Calculated properties

Task: estimate the PBE0@PBE result for a slab model of the (11-20) surface of Al4PAs2Sb (~8 Å thick, indexed on the ordered crystal's axes, outermost Sb replaced by N).
Answer: EA 3.40 eV

Task: estimate the HSE06@PBE result for a (001) film of Na3PS4 (about 14 Å thick (on the ordered crystal's own axes), with Se for the outermost S).
Answer: EA 3.20 eV